We ran MN15-L on O$_{4}$Sc$_{2}$Sr in Ama2 ((010) biaxial strain, ε = +0.5%) and found that its calculated minimum direct energy gap is 3.296 eV.
We ran DFT-LDA on FeB2 in Pnma (at 10 GPa) and found that its calculated minimum direct energy gap is 0.605 eV.
When Al$_{3}$CN$_{3}$Si in Pm is calculated with r2SCAN+D4, the calculated minimum direct energy gap is 4.428 eV.
When Ag$_{3}$KSe$_{2}$ in P$\bar{3}$m1 is calculated with MGGAC, the calculated minimum direct energy gap is 2.395 eV.
When AgAuK$_{6}$O$_{2}$ in P$\bar{6}$m2 is calculated with r2SCAN meta-GGA, the calculated minimum direct energy gap is 1.155 eV.
When Be$_{4}$CdS$_{5}$ in I$\bar{4}$m2 is calculated with MN15-L, the calculated minimum direct energy gap is 3.426 eV.
We ran DFT-LDA on S$_{2}$Se$_{3}$TeZn$_{6}$ in P1 ([001] axis strained uniaxially by -1.5%) and found that its calculated minimum direct energy gap is 1.354 eV.
When CdIn2Se4 in I4/m is calculated with HSE06 hybrid DFT, the calculated minimum direct energy gap is 1.946 eV. As measured, CdIn2Se4 (β) has a smallest direct gap of 1.49 eV (300 K, unpolarized, absorption).